Computed values

Compound & Space group & Case & Method & Result \\
\hline
praseodymium titanium aluminum oxide (Pr2TiAlO6) & R-3, No. 148 & under uniaxial strain of +1% in the [0001] direction, other dimensions fixed & SevenNet-l3i5 (machine-learned potential) & E(ε) − E(0) 0.923 meV/atom; applied uniaxial stress (σ > 0 for tension) 2.514 GPa \\
ordered In$_{0.4}$Al$_{0.6}$N & R$\bar{3}$m, #166 & on the lattice of In2Sc3N5 & AM05 & computed smallest valence-to-conduction band gap at the same k-point 0.933 eV \\